Calculated properties

We ran PBEsol on FeSi-type PtAl and found that its mean density of states in a window of roughly ±0.2 eV centred on E_F is 0.211 states/eV per atom.